compound & symmetry & theory & remark & result \\
\hline
FeCo$_2$ & C2/m & DFT (r2SCAN) & - & NN Fe–Co separation 2.42 Å \\
La2AgAu & Pmc21 & DFT (r2SCAN) & - & density of states at the Fermi level with spin-orbit coupling 0.62 per eV per atom \\
Sc$_2$InC & R$\bar{3}$m & DFT (r2SCAN) & - & In quadrupolar coupling magnitude 586 MHz; highest NQR transition frequency for In 97.6 MHz; principal component of the electric field gradient at the carbon site 0.47 ×10²¹ V/m²; C-site field-gradient asymmetry parameter 0.00 \\
Ti2Zn2In & Cmmm & DFT (r2SCAN) & - & real relative permittivity (n² − k²) at 633 nm -1.2; absorptive part ε$_2$ of the complex permittivity for 633 nm light 19 \\
K$_4$YPu$_3$O$_{12}$ & P$\bar{1}$ & r2SCAN+U & - & average partial charge on potassium by Bader partitioning 0.85 e; average partial charge on yttrium by Bader partitioning 2.26 e; average partial charge on plutonium by Bader partitioning 2.66 e; average partial charge on oxygen by Bader partitioning -1.14 e \\
Ba$_2$TiS$_4$ & Pnma & r2SCAN+rVV10 shifted to the HSE06 gap & - & refractive index n$_a$ at 589 nm 2.54; index of refraction along b at a wavelength of 589 nm 2.55; RI at 589 nm (along c) 2.48 \\
BaAgAu$_2$Ga$_2$ & P$\bar{3}$m1 & DFT (r2SCAN) & - & calculated E$_g$ (with SOC) 0.00 eV \\
tetragonal As$_2$O$_5$ & - & DFT (r2SCAN) & - & electron eff. mass (ab plane) 0.42 m_0; effective mass of electrons along the crystallographic c axis 0.38 m_0 \\
RbCu2MnCl8 & P-1 & r2SCAN+U+rVV10 & - & conduction-band effective mass 4.30 m_0 \\
Sc$_6$Ge$_2$SbTe$_3$ & C2/m & DFT (r2SCAN) & - & average atomic basin volume of scandium from Bader analysis 12.1 Å^3; average atomic basin volume of germanium from Bader analysis 32.9 Å^3; average atomic basin volume of antimony from Bader analysis 37.1 Å^3; average atomic basin volume of tellurium from Bader analysis 38.0 Å^3 \\
In$_2$GaF$_5$ & C2/c & r2SCAN+rVV10 & - & number of 5s electrons per indium atom in filled states 1.6; occupied In 5s band centre relative to the VBM -1.76 eV; number of 5p electrons per indium atom in filled states 0.6; occupied In 5p band centre relative to the VBM -3.44 eV; number of 4s electrons per gallium atom in filled states 0.4; occupied Ga 4s band centre relative to the VBM -8.34 eV \\
CsNa$_2$Be$_6$(BO$_3$)$_5$ & C2 & GW (G0W0 from r2SCAN) & - & calculated E$_{gap}$ 7.87 eV \\
Pt$_3$InB & R$\bar{3}$m & DFT (r2SCAN) & - & ε$_2$ at 3 eV excluding the intraband (Drude) term 14; ε$_2$ at 5 eV excluding the intraband (Drude) term 6.4 \\
MgVPd$_2$ & P4/mmm & DFT (r2SCAN) & metallic, and in good metals electrons carry most of the heat & bulk-to-shear modulus ratio 2.05; longitudinal sound velocity v$_L$ 5.16 km/s; transverse sound velocity 2.81 km/s; Debye-averaged speed of sound 3.13 km/s; Debye temperature θ$_D$ 377 K; κ$_{min}$ 0.98 W/(m K) \\
Ba4AgAu & P4/mmm & DFT (r2SCAN) & - & average volume per atom 43.2 Å³/atom \\
Ba$_3$MgIn$_2$ & P4/mmm & DFT (r2SCAN) & - & reflectance at 450 nm 51 %; reflectance at 550 nm 60 %; reflectance at 633 nm 62 %; reflectance at 650 nm 62 % \\